crystal  case  method  remark  electronic reaction energy [eV]  reaction free energy with each gas at 1 bar (200 °C) [eV]  reaction free energy with each gas at 1 bar (300 °C) [eV]  reaction free energy with each gas at 1 bar (400 °C) [eV]
reaction 1/2 Al(C2H5)3(g) + 1/2 [Cu(Me-amd)]2(g) → Cu(s) + 1/2 Al(Me-amd)(C2H5)2(g) + 1/2 HMe-amd(g) + 1/2 C2H4(g)  HMe-amd: N,N'-dimethylacetamidine, Me-amd: N,N'-dimethylacetamidinate  optB88-vdW//rev-vdW-DF2  this method missed its lab check, putting depositions too far uphill  -0.90  -1.33  -1.42  -1.50